DFT results

compound; symmetry; theory; remark; result
Au3 Bi2 In1; Cmcm, #63; GAM; doubtful: it includes the strain energy of another functional's geometry; energy of formation 0.08 eV per atom
Au1 Ta5; Cmmm, #65; DFT-r2SCAN; -; "lattice constant a 3.437 Å; lattice constant b 13.45 Å; lattice constant c 4.614 Å; density 17.15 g/cm³; mean distance to the nearest neighbour 2.820 Å; shortest distance between two atoms 2.817 Å"